Cl/Ru(0001) with 1.3 Cl atoms nm⁻² adsorbed on the originally clean surface (0.76 nm² cell) was studied in r²SCAN+rVV10 (remark: from a provisional projection), where its initial-state average ICOHP of the back bonds to Ru left unbroken, for surface Ru that gains 1 added Cl neighbours equals -1.57 eV and its mean ICOHP of the intact Ru–Ru back bonds after modification, for surface Ru bonded to 1 added Cl equals -1.48 eV.
Within r²SCAN+rVV10, F-covered RuAl(110) at a coverage of 23.9 F atoms/nm², starting from the clean surface (1.00 nm² cell) (remark: a rebuilt layer, which a real surface needn't reach; from a provisional projection; r2SCAN+rVV10's magnetism here may be an artefact) is found to have an avg. ICOHP (Al–Ru back bonds, intact), before modification, surface Al binding 3 added F of -1.52 eV and a mean ICOHP of the intact Al–Ru back bonds after modification, for surface Al bonded to 3 added F of -3.30 eV.